## beta-Si3N4 (P63/m), C on Si's site next to interstitial H, net spin 1 μB at charge -2 and 0 μB at charge -3, in a metastable form at charge -3
HISS results
remark: it has rearranged away from the named sites; one charge is never the lowest (negative U); such values missed their lab check
vertical absorption energy for exciting an electron from the defect at charge -3 to the conduction band: 3.71 eV
vertical emission energy for radiative hole capture at charge state -3: 2.92 eV